Calculated properties

1. two-atom system of uncharged O and Mn in free space, lowest electronic state found, spin-unrestricted: scalar-relativistic ωB97M-V (remark: unlike r2SCAN's) excess of α over β electrons at an interatomic distance of 0.4 Å 1
2. two-atom system of uncharged In and Re in free space, lowest electronic state found, spin-unrestricted: scalar-relativistic r2SCAN excess of α over β electrons at an interatomic distance of 0.4 Å 4, excess of α over β electrons at an interatomic distance of 0.45 Å 2, excess of α over β electrons at an interatomic distance of 0.7 Å 0.00, excess of α over β electrons at an interatomic distance of 0.8 Å 0.00, excess of α over β electrons at an interatomic distance of 0.9 Å 2, excess of α over β electrons at an interatomic distance of 1 Å 2
3. two-atom system of uncharged Fe and Tl in free space, lowest electronic state found, spin-unrestricted: scalar-relativistic Hartree-Fock (remark: unlike r2SCAN's) excess of α over β electrons at an interatomic distance of 1.3 Å 7, excess of α over β electrons at an interatomic distance of 1.4 Å 7, excess of α over β electrons at an interatomic distance of 1.5 Å 7, excess of α over β electrons at an interatomic distance of 1.6 Å 7, excess of α over β electrons at an interatomic distance of 1.8 Å 7, excess of α over β electrons at an interatomic distance of 2 Å 7
4. an isolated pair of neutral Mn and Re atoms, lowest electronic state found, spin-unrestricted: scalar-relativistic ωB97M-V (remark: unlike r2SCAN's) excess of α over β electrons at an interatomic distance of 2.2 Å 0.00
5. two-atom system of uncharged Br and Lu in free space, lowest electronic state found, spin-unrestricted: scalar-relativistic PBE0 (remark: unlike r2SCAN's) excess of α over β electrons at an interatomic distance of 1 Å 2
6. two-atom system of uncharged Cr and Bi in free space, lowest electronic state found, spin-unrestricted: scalar-relativistic r2SCAN excess of α over β electrons at an interatomic distance of 0.7 Å 1, excess of α over β electrons at an interatomic distance of 0.8 Å 1, excess of α over β electrons at an interatomic distance of 0.9 Å 1, excess of α over β electrons at an interatomic distance of 1 Å 1, excess of α over β electrons at an interatomic distance of 1.3 Å 5, excess of α over β electrons at an interatomic distance of 1.4 Å 5
7. two-atom system of uncharged Si and Ru in free space, lowest electronic state found, spin-unrestricted: scalar-relativistic CCSD(T) (remark: unlike r2SCAN's) excess of α over β electrons at an interatomic distance of 0.5 Å 0.00, excess of α over β electrons at an interatomic distance of 1.5 Å 0.00
8. two-atom system of uncharged O and Pb in free space, lowest electronic state found, spin-unrestricted: scalar-relativistic r2SCAN excess of α over β electrons at an interatomic distance of 1.1 Å 2, excess of α over β electrons at an interatomic distance of 1.2 Å 0.00, excess of α over β electrons at an interatomic distance of 1.3 Å 0.00, excess of α over β electrons at an interatomic distance of 1.4 Å 0.00, excess of α over β electrons at an interatomic distance of 1.5 Å 0.00, excess of α over β electrons at an interatomic distance of 1.6 Å 0.00